Calculated properties

* Y4CCl6 (space group Pbam): r2SCAN+rVV10 Y 4d partial density of states at the Fermi level per eV per Y atom 0.74, C 2p partial density of states at the Fermi level per eV per C atom 0.043, Cl 3p partial density of states at the Fermi level per eV per Cl atom 0.038
* Pd2TiGe (space group I4/mmm): r²SCAN Pd 4d partial density of states at the Fermi level per eV per Pd atom 0.20, Ti 3d partial density of states at the Fermi level per eV per Ti atom 0.44, Ge 4s partial density of states at the Fermi level per eV per Ge atom 0.026, Ge 4p partial density of states at the Fermi level per eV per Ge atom 0.16
* TbHg (space group Pm-3m): r²SCAN Tb 5d partial density of states at the Fermi level per eV per Tb atom 1.24, Hg 5d partial density of states at the Fermi level per eV per Hg atom 0.039
* Ta2Ru3Zn (space group P4/mmm): r²SCAN Ta 5d partial density of states at the Fermi level per eV per Ta atom 0.27, Ru 4d partial density of states at the Fermi level per eV per Ru atom 0.33, Zn 3d partial density of states at the Fermi level per eV per Zn atom 0.006
* Fe5Co2 (space group C2/m): r²SCAN Fe 3d partial density of states at the Fermi level per eV per Fe atom 0.33, Co 3d partial density of states at the Fermi level per eV per Co atom 0.25
* LaNi2Ir (space group R-3m): r²SCAN La 5d partial density of states at the Fermi level per eV per La atom 0.30, La 4f partial density of states at the Fermi level per eV per La atom 0.025, Ni 3d partial density of states at the Fermi level per eV per Ni atom 0.27, Ir 5d partial density of states at the Fermi level per eV per Ir atom 0.29
* ordered Ba0.3Sr0.4Ca0.3 (space group Pm): r²SCAN Ba 5d partial density of states at the Fermi level per eV per Ba atom 0.70, Sr 4d partial density of states at the Fermi level per eV per Sr atom 0.63, Ca 3d partial density of states at the Fermi level per eV per Ca atom 0.42
* Sc4In5Al2 (space group P2/m): r²SCAN Sc 3d partial density of states at the Fermi level per eV per Sc atom 0.76, In 5s partial density of states at the Fermi level per eV per In atom 0.023, In 5p partial density of states at the Fermi level per eV per In atom 0.25, Al 3p partial density of states at the Fermi level per eV per Al atom 0.17
* NbIn (space group I4/mmm): r²SCAN Nb 4d partial density of states at the Fermi level per eV per Nb atom 1.18, In 5s partial density of states at the Fermi level per eV per In atom 0.022, In 5p partial density of states at the Fermi level per eV per In atom 0.20
* CsCl-type EuCd: r²SCAN Eu 5d partial density of states at the Fermi level per eV per Eu atom 0.63, Eu 4f partial density of states at the Fermi level per eV per Eu atom 0.46, Cd 4d partial density of states at the Fermi level per eV per Cd atom 0.007
* ZrRhPtAu (space group Pmmm): r²SCAN Zr 4d partial density of states at the Fermi level per eV per Zr atom 0.17, Rh 4d partial density of states at the Fermi level per eV per Rh atom 0.045, Pt 5d partial density of states at the Fermi level per eV per Pt atom 0.026, Au 5d partial density of states at the Fermi level per eV per Au atom 0.018
* ScMgPt2 (space group Cmmm): r²SCAN Sc 3d partial density of states at the Fermi level per eV per Sc atom 0.56, Pt 5d partial density of states at the Fermi level per eV per Pt atom 0.16
* La5Sn3Se (space group P63/mcm): r²SCAN La 5d partial density of states at the Fermi level per eV per La atom 0.69, La 4f partial density of states at the Fermi level per eV per La atom 0.050, Sn 5s partial density of states at the Fermi level per eV per Sn atom 0.006, Sn 5p partial density of states at the Fermi level per eV per Sn atom 0.087, Se 4p partial density of states at the Fermi level per eV per Se atom 0.031
* Sr2Pd2As (space group C2/m): r2SCAN+rVV10 Sr 4d partial density of states at the Fermi level per eV per Sr atom 0.34, Pd 4d partial density of states at the Fermi level per eV per Pd atom 0.24, As 4s partial density of states at the Fermi level per eV per As atom 0.030, As 4p partial density of states at the Fermi level per eV per As atom 0.47
* CuFeAlS4 (space group P4122): r²SCAN Cu 3d partial density of states at the Fermi level per eV per Cu atom 0.047, Fe 3d partial density of states at the Fermi level per eV per Fe atom 0.33, Al 3p partial density of states at the Fermi level per eV per Al atom 0.005, S 3p partial density of states at the Fermi level per eV per S atom 0.046
* Y4AuC2 (space group Cmcm): r²SCAN Y 4d partial density of states at the Fermi level per eV per Y atom 0.55, Au 5d partial density of states at the Fermi level per eV per Au atom 0.038, C 2p partial density of states at the Fermi level per eV per C atom 0.18
* Ti6MoFe5 (space group Immm): r²SCAN Ti 3d partial density of states at the Fermi level per eV per Ti atom 0.32, Mo 4d partial density of states at the Fermi level per eV per Mo atom 0.51, Fe 3d partial density of states at the Fermi level per eV per Fe atom 0.59
* Sc2BiSb (space group P63/mmc): r2SCAN+rVV10 Sc 3d partial density of states at the Fermi level per eV per Sc atom 0.28, Bi 6s partial density of states at the Fermi level per eV per Bi atom 0.001, Bi 6p partial density of states at the Fermi level per eV per Bi atom 0.094, Sb 5s partial density of states at the Fermi level per eV per Sb atom 0.001, Sb 5p partial density of states at the Fermi level per eV per Sb atom 0.060
* ScZrNi (space group Pnma): r²SCAN Sc 3d partial density of states at the Fermi level per eV per Sc atom 0.76, Zr 4d partial density of states at the Fermi level per eV per Zr atom 0.70, Ni 3d partial density of states at the Fermi level per eV per Ni atom 0.28
* Cu2Au6Al (space group C2/m): r²SCAN Cu 3d partial density of states at the Fermi level per eV per Cu atom 0.11, Au 5d partial density of states at the Fermi level per eV per Au atom 0.083, Al 3p partial density of states at the Fermi level per eV per Al atom 0.42
* MnFe (space group C2/m): r²SCAN Mn 3d partial density of states at the Fermi level per eV per Mn atom 0.33, Fe 3d partial density of states at the Fermi level per eV per Fe atom 0.59
* RhPd3Pt8 (space group P1): r²SCAN Rh 4d partial density of states at the Fermi level per eV per Rh atom 1.61, Pd 4d partial density of states at the Fermi level per eV per Pd atom 1.11, Pt 5d partial density of states at the Fermi level per eV per Pt atom 1.30
* Ba5Zn3 (space group P4/mmm): r2SCAN+rVV10 Ba 5d partial density of states at the Fermi level per eV per Ba atom 1.16, Zn 3d partial density of states at the Fermi level per eV per Zn atom 0.008
* LaVON (space group P4/nmm): r²SCAN La 5d partial density of states at the Fermi level per eV per La atom 0.082, La 4f partial density of states at the Fermi level per eV per La atom 0.040, V 3d partial density of states at the Fermi level per eV per V atom 1.24, O 2p partial density of states at the Fermi level per eV per O atom 0.009, N 2p partial density of states at the Fermi level per eV per N atom 0.063